Computed values

Task: estimate the r2SCAN on r2SCAN+rVV10 geometries result for a surface Al atom (bonded to 3 O and F, and to Cl of the adsorbate; 3.0 Å below the adsorbate-free surface's top heavy atom) beside intact adsorbed TiCl4 on a-Al2O3 (7.2 F/nm²) (areal coverage of 0.90 per square nanometer) (remark: one small patch, and a learned potential made the glass; the surface is metastable, as it has a lower form; partly dissociated, with a bond stretched by over 18%; a bond of the surface opens).
Answer: Al Bader charge (ground state) 2.49 e and Bader charge of Al with the core hole (hole charge included) 2.90 e

Q: What does r2SCAN meta-GGA give for Al interstitial in a-Ga2O3 (+1 charge state, average over supercells) (remark: a learned potential made the glass; charge or spin leaves the guest in some cells)?
A: The Bader charge on the aluminum (Al) atom at the migration transition state is 2.56 e, the total magnetization at the diffusion saddle point is 0 μ_B, the minimum Al–neighbour separation at the saddle point of the migration path is 1.79 Å and the strain energy of the amorphous host at the migration saddle point is 7.76 eV.

Task: estimate the r2SCAN on r2SCAN+rVV10 geometries result for a surface Al atom (bonded to 9 Al, and to O of the adsorbate; 0.3 Å above the adsorbate-free surface's top heavy atom) beside intact adsorbed MeOH on bare Al(111) (coverage 0.91 per nm²).
Answer: Al Bader charge (ground state) 0.52 e and Bader charge of Al with the core hole (hole charge included) -0.74 e

Q: What does r2SCAN meta-GGA give for Al3Sc (Pm-3m) (L12 structure)?
A: The Bader charge of Al (on the site beside 8 Al and 4 Sc) is -0.41 e and the Bader charge of Sc (on the site beside 12 Al) is 1.24 e.

Task: estimate the r2SCAN meta-GGA result for an As-on-Al antisite (AsAl) in zinc-blende aluminum arsenide (F-43m) (charge +2, atom: Al with 4 As at 2.44 to 2.52 Å, 4.1 Å from the defect).
Answer: net Bader charge on Al in the ground state 1.98 e and Al Bader charge variation ΔQ with respect to the perfect lattice -0.01 e

Task: estimate the r2SCAN meta-GGA result for an Al atom (bonded to 2 O at 1.82 to 1.84 Å and 4 Ti at 2.77 to 2.87 Å; in the electrode's outer plane) in a stack of amorphous HfO2 capacitor with Ti3AlC(001) electrodes (remark: one small model of the interface; the stack's own moments are left out).
Answer: Al Bader charge (ground state) 0.53 e

Q: What does r2SCAN on r2SCAN+rVV10 geometries give for an Al atom (in C6H19AlHfN3O2; bonded to 2 O, and to 2 O of the surface) of the adsorbed product of the step Al-O-H* + Hf(NMe2)4 → Al-O-Hf(NMe2)3* + HNMe2 (earlier: AlMe3 monomer binds at O-H and loses Me as CH4, then H2O replaces the grafted group's Me with OH, releasing CH4 (twice)) on low-cristobalite SiO2 (101) facet terminated by single silanols at 4.9/nm² (areal coverage of 0.61 per square nanometer) (remark: the product may have lower forms)?
A: The Al Bader charge (ground state) is 2.49 e, the Bader charge of Al with the core hole (hole charge included) is 2.98 e and the extra electrons in the adsorbate's Bader volumes with the core hole relative to the ground state (overestimate of charge transfer) is 0.24.

Task: estimate the r2SCAN meta-GGA result for the H–C complex (H_{i}–C_{N}) in 2H-aluminum nitride (charge state 0).
Answer: Al Bader charge (one atom, 3.3 Å from the defect center) 2.40 e, N Bader charge (one atom, 3.4 Å from the defect center) -2.40 e, N Bader charge (one atom, 3.6 Å from the defect center) -2.40 e and avg. Bader charge (2 Al sites, 4.8 Å from defect center) 2.40 e

Q: What does r2SCAN meta-GGA give for an added Al atom (bonded to 5 O at 1.75 to 2.08 Å; 3.4 Å into the monoclinic ZrO2(010) from the electrode's outer plane) at Al on Zr's site (3.4 Å into the monoclinic ZrO2(010) from the electrode's outer plane) in a stack of MIM structure with a monoclinic ZrO2(010) dielectric, TiN(001) electrodes and 5.5 × 10¹⁴ cm⁻² of excess O (remark: one small model of the interface; includes a wider rearrangement of the stack; atoms move off their sites)?
A: The Al Bader charge (ground state) is 2.59 e and the number of screening electrons drawn onto the core-hole atom in states within roughly 1 eV of the Fermi energy is 0.00.

Q: What does r2SCAN meta-GGA give for Al-for-Ru substitution in amorphous Ru70Ta30 (site average) (remark: a learned potential made the glass)?
A: The Bader charge on the Al atom is 1.82 e, the Bader atomic volume of Al is 6.0 Å3, the atomic magnetic moment of Al is 0.0 μ_B and the nearest-neighbour distance from Al is 2.48 Å.

Q: What does r2SCAN+rVV10 give for one Al adatom on freestanding monolayer h-BN with a single V_B, in-plane lattice expanded by 4% biaxially (at the relaxed adatom position)?
A: The Bader charge on the Al atom is 2.47 e, the Hirshfeld magnetic moment of Al is 0.00 μ_B, the total magnetisation is 0 μ_B and the nearest-neighbour Al–N distance is 1.74 Å.

Q: What does r2SCAN on r2SCAN+rVV10 geometries give for a surface Al atom (bonded to 6 Ni and 3 Al, and to F of the adsorbate; 0.2 Å above the adsorbate-free surface's top heavy atom; one of 4 alike) beside intact adsorbed WF6 on pristine NiAl (110) facet (areal coverage of 1.08 per square nanometer) (remark: partly dissociated, with a bond stretched by over 18%; may be in another magnetic state; at best metastable, as a reacted form is lower)?
A: The Al Bader charge (ground state) is 1.83 e, the Bader charge of Al with the core hole (hole charge included) is 0.44 e and the initial-state ΔBE(Al 2p3/2) range across like atoms (max − min) is 0.09 eV.

Q: What does r2SCAN meta-GGA give for interstitial Al in Nb4N3 (I4/mmm)?
A: The Bader charge on Al is 0.74 e, the Al magnetic moment is 0.0 μ_B, the trace of the relaxation volume tensor is 14.0 Å3 and the shortest Al-Nb interatomic distance is 2.36 Å.

Task: estimate the r2SCAN meta-GGA result for Al on Ru's site in RuTi (Pm-3m).
Answer: Bader charge on Al 0.12 e, Al magnetic moment 0.0 μ_B, trace of the relaxation volume tensor 2.4 Å3, shortest Al-Ti interatomic distance 2.70 Å and shortest Al-Ru interatomic distance 3.03 Å

Task: estimate the r2SCAN meta-GGA result for Al substituting for Ta at the unstable stacking fault for 1/2[1-11] slip on (110) in tantalum (Im-3m).
Answer: Bader charge of Al at the site nearest the fault plane 0.00 e, nearest-neighbour distance of Al at the site closest to the fault plane 2.821 Å, QTAIM charge of Al at a site remote from the fault -0.07 e, shortest interatomic distance to Al at a site far from the fault 2.882 Å and ΔV_rel at a site remote from the fault plane -2.0 Å3

Task: estimate the r2SCAN on r2SCAN+rVV10 geometries result for an Al atom (bonded to 3 C, and to O of the surface) of intact adsorbed AlEt3 on bare a-InGaZnO4 surface (areal coverage of 0.86 per square nanometer) (remark: one small patch, and a learned potential made the glass; at best metastable, as a reacted form is lower).
Answer: Al Bader charge (ground state) 2.31 e, Bader charge of Al with the core hole (hole charge included) 2.36 e and extra electrons in the adsorbate's Bader volumes with the core hole relative to the ground state (overestimate of charge transfer) 0.24